Simulation summary

## Y3FeAl3Si2 (space group P-62m)
DFT (r2SCAN) results
energy of formation: -0.65 eV/atom

## (113) Li2MgIn8 surface (space group P4/mmm)
DFT (r2SCAN) results
work function: 3.95 eV

## Cd2SeS (space group P-4m2)
harmonic phonons in HSE06 (as a correction to r2SCAN's) results
mean phonon frequency by HSE06: 147 cm⁻¹
zero-point energy by HSE06: 27.3 meV per atom
lowest frequency by HSE06 among the waves that double the primitive cell (negative if imaginary): 38.9 cm⁻¹
top of the phonon spectrum by HSE06: 284 cm⁻¹

## AgCuIn2Se4 (space group I-4)
r2SCAN+rVV10 results
lattice thermal conductivity in its best direction at 300 K by the Boltzmann equation in r2SCAN: 1.89 W/(m K)

## RaSc2F8 (space group C2/m), temperature: 300, mass of: Ra, mass: 137.3
Boltzmann equation in r2SCAN, with Ra's mass set to 137.3 results
share of the lattice thermal conductivity that is tunnelling between modes at 300 K by the Boltzmann equation in r2SCAN, with one element's mass changed: 22.00 %
share of the heat-carrying phonons' scattering that is by four-phonon collisions at 300 K by the Boltzmann equation in r2SCAN, with one element's mass changed: 7.0 %
free path beyond which half of the heat is carried at 300 K by the Boltzmann equation in r2SCAN, with one element's mass changed: 7.8 nm
lattice thermal conductivity along a at 300 K by the Boltzmann equation in r2SCAN, with one element's mass changed: 2.86 W/(m K)
lattice thermal conductivity along b at 300 K by the Boltzmann equation in r2SCAN, with one element's mass changed: 2.43 W/(m K)
lattice thermal conductivity along c at 300 K by the Boltzmann equation in r2SCAN, with one element's mass changed: 3.14 W/(m K)

## Ca5Al2Sb6 (space group Pbam)
DFT (r2SCAN) results
net moment: 0.00 μB/atom

## α-Ga2O3
DFT (r2SCAN) results
lattice thermal conductivity along a at 300 K by the Boltzmann equation in r2SCAN: 14.20 W/(m K)
lattice thermal conductivity along b at 300 K by the Boltzmann equation in r2SCAN: 14.20 W/(m K)
lattice thermal conductivity along c at 300 K by the Boltzmann equation in r2SCAN: 16.97 W/(m K)
free path beyond which half of the heat is carried at 300 K by the Boltzmann equation in r2SCAN: 60.3 nm
mean lattice thermal conductivity with one isotope of each element at 300 K by the Boltzmann equation in r2SCAN: 15.24 W/(m K)
share of the heat-carrying phonons' scattering that is by four-phonon collisions at 300 K by the Boltzmann equation in r2SCAN: 5.0 %
experiment: Ga2O3 (β, C2/m): thermal conductivity 0.2 W/(cm K), or 20 W/(m K), thermal conductivity 21 W/(m K)

## LiVSi2O6 (space group C2/c)
r2SCAN+U results
shear modulus: 73 GPa
Young's modulus: 185 GPa

## Ni34Ti3O40 (space group I4/mmm)
r2SCAN+U results
density: 6.29 g/cm³
energy above competing phases: 33 meV/atom

## Fe2P2O7 (space group P-1)
r2SCAN+U results
net moment: 0.00 μB/atom

## BaCuO2 (space group Cmcm)
r2SCAN+U results
bulk modulus: 89 GPa
experiment: BaCuO2 (Im-3m): bulk modulus 114 GPa

## (11-20) Ag3SnTe3 surface (space group R-3)
r2SCAN+rVV10 results
surface energy: 0.41 J/m2

## Ta3C2O (space group C2/m)
DFT (r2SCAN) results
volume: 11.3 Å³/atom

## AlGeO3 (space group P-31m)
DFT (r2SCAN) results
lattice thermal conductivity in its best direction at 300 K by the Boltzmann equation in r2SCAN: 50.61 W/(m K)

## Ba3SnN (space group P21/c)
r2SCANh results
net moment: 0.00 μB/atom

## CaMgBi (space group I4/mmm)
r2SCAN+rVV10 results
shear modulus: 29 GPa
Young's modulus: 71 GPa